DFT results

surface reaction Mo(CO)₆* + O* ⟶ Mo(CO)₅* + CO₂* on the Mo(111) slab by harmonic transition-state theory on r²SCAN+rVV10//rev-vdW-DF2 (remark: the same calculation in rev-vdW-DF2 missed its lab check on barriers; a lower minimum lies just before the saddle) → log10 of the forward rate constant in site⁻¹ s⁻¹ at 200 °C and unit coverages -0.4, log10 of the forward rate constant in site⁻¹ s⁻¹ at 300 °C and unit coverages 2.1, log10 of the forward rate constant in site⁻¹ s⁻¹ at 400 °C and unit coverages 3.9